First-principles data

Al incorporated on the B sublattice (site 4 of 5) in In2B5N7 (Cm) (1 in 15) was studied in DFT-PBEsol, where its ΔE_sub equals -0.3 eV.
Within DFT-PBEsol, the (11-20) surface of Cd2SnS2Se (P3m1) (5.9 Å film) is found to have a surface formation energy of 0.6 J m⁻².
Within DD-RSH-CAM, Pb incorporated on the Ge sublattice in ordered Sn0.8Ge0.2Te (I4) (1 in 4) is found to have a computed max. energy gap near EF of 0.652 eV and a computed energy of the lowest unoccupied state relative to the highest occupied state of 0.652 eV.
Within PET-MAD-S 1.6 (machine-learned potential), Pd2AgSb (Fm-3m) is found to have a formation energy per atom of -0.3 eV/atom.
Within TM, Mg2ZrPt9 (P4/mmm) is found to have an electronic DOS in a window of about ±0.4 eV centered on the Fermi energy of 0.687 states/eV per atom.
A neutral Au-on-In antisite defect in Au2Zn2In (P4/mbm) (30-atom cell, from the pure elements) was studied in DFT (LDA) (remark: doubtful: it includes the strain energy of another functional's geometry), where its ΔEf equals 0.3 eV.
Within PET-OMat-S (machine-learned potential), CuIn5 (I4/mcm) (remark: without LO-TO splitting) is found to have a highest Γ-point phonon frequency of 125 cm-1.
Sc incorporated on the Ca sublattice in brownmillerite-type Ca2Al2O5 (1 in 8) was studied in DFT-PBEsol, where its total spin magnetic moment of the cell equals 1 μB and its highest spin moment of any atom equals 0.296 μB.
IrIn2 (Fm-3m) was studied in DFT (LDA) (remark: doubtful: it includes the strain energy of another functional's geometry), where its formation energy per atom equals -0.2 eV/atom.
Within DFT-PBEsol, Zn3SiGe2P6 (C2) is found to have a polycrystalline longitudinal sound velocity of 6.255 km/s, a transverse sound velocity vt of the polycrystalline aggregate of 3.603 km/s and a Debye temperature ΘD from the average sound velocity of 443.9 K.
Within DFT-r2SCAN, Rb2TeAt6 (I4/m) is found to have an effective mass of electrons of 0.41 m0.
Within DFT-HSE06, TlInF3(110) surface (C2/m) (8.4 Å film) is found to have a computed lowest direct bandgap of 3.823 eV.
FeSeO (P21/c) was studied in PBEsol+DMFT, where its largest screened d-shell local moment in the paramagnetic phase equals 0.054 μB and its largest unscreened (instantaneous) d-shell local moment equals 1.428 μB.
YSbS3(010) surface (P21/m) (8.1 Å film) was studied in HISS, where its computed lowest direct bandgap equals 2.710 eV.
Within DFT-PBEsol, a (001) film of MgPd2As (about 8 Å thick (on the ordered crystal's own axes), with In for the outermost Mg) is found to have a computed E_gap of 0.0 eV.
Within DFT-r2SCAN, Zn incorporated on the Al sublattice (next to 6 Al, 2 Cu and 4 Mo) in Mo4NiCuAl10 (Pmmm) (1 in 20) is found to have an electronic DOS in a window of about ±0.4 eV centered on the Fermi energy of 0.331 states/eV per atom, a degree of spin polarisation around EF of -41.02 %, a total spin magnetic moment of the cell of 1.981 μB and a highest spin moment of any atom of 0.685 μB.
Within DFT-HSE06, Pb incorporated on the Ga sublattice (site 4 of 4) in Ga7P5As2 (Imm2) (1 in 14) is found to have a computed max. energy gap near EF of 0.880 eV and a computed energy of the lowest unoccupied state relative to the highest occupied state of 0.000 eV.
Within DFT-HSE06, a neutral vacant O site in Ba4PtO6 (R-3c) (44-atom cell) is found to have a largest displacement of a host atom of 0.605 Å.
Within HSEsol, a sheet of Pd2Se3 (Cmcm) (3 layers) is found to have a computed lowest direct bandgap of 1.159 eV.
Within HSEsol, MgMnSi(100) surface (P4/nmm) (7.6 Å film) is found to have an electronic DOS in a window of about ±0.2 eV centered on the Fermi energy of 0.359 states/eV per atom and a degree of spin polarisation around EF of -12.71 %.
A neutral vacant Ga site in Sc4RuInGa2 (R-3m) (32-atom cell, from the pure elements) was studied in DFT-r2SCAN, where its ΔEf equals 1.5 eV.
Within DFT-r2SCAN, Mn incorporated on the Fe sublattice in cubic BaFeO3 (1 in 7) is found to have an average bond length at the dopant site (6 nearest neighbors) of 1.973 Å.
Ni3Sn2Sb2 (Cm) was studied in DFT-HSE06 (remark: doubtful: it includes the strain energy of another functional's geometry), where its formation energy per atom equals -0.3 eV/atom.
LaPd4Ge2 (P42/mnm) was studied in PET-OMat-S (machine-learned potential) (remark: without LO-TO splitting), where its highest Γ-point phonon frequency equals 213 cm-1.
Within DFT (LDA), the (0001) surface of Rh3Pt (P63/mmc) (4.4 Å film) (remark: doubtful: it includes the strain energy of another functional's geometry) is found to have a surface formation energy of 2.3 J m⁻².
BaLaS2F(100) surface (P4/nmm) (4.2 Å film) was studied in DFT-HSE06, where its computed E_gap equals 3.1 eV.
Ga incorporated on the Ni sublattice in Nb3NiS6 (P6322) (1 in 4) was studied in BEEF-vdW (remark: doubtful: it includes the strain energy of another functional's geometry), where its ΔE_sub equals 0.0 eV.
Within HSE06+D3(BJ), Sn substituting for Sb in Bi2Sb2S3 (R-3m) (1 in 8) is found to have a computed energy of the lowest unoccupied state relative to the highest occupied state of 0.000 eV.
CoNi(10-11) surface (R-3m) (8.5 Å film) was studied in DFT-r2SCAN, where its total magnetic moment per atom equals 1.3 μB per atom.
A neutral N-on-C antisite defect in KNiAu3C6N6 (P312) (34-atom cell) was studied in PBEsol+DMFT, where its largest screened d-shell local moment in the paramagnetic phase equals 1.786 μB and its largest unscreened (instantaneous) d-shell local moment equals 1.864 μB.
Within DFT-r2SCAN, a (001) film of IrBiO4 (about 7 Å thick (on the ordered crystal's own axes), with P for the outermost Bi) is found to have a CBM depth below vacuum of 7.1 eV.
A neutral vacant F site (next to 1 Cd) in CsK2CdF5 (Immm) (36-atom cell) was studied in DFT-r2SCAN, where its total spin magnetic moment of the cell equals 1 μB and its highest spin moment of any atom equals 0.121 μB.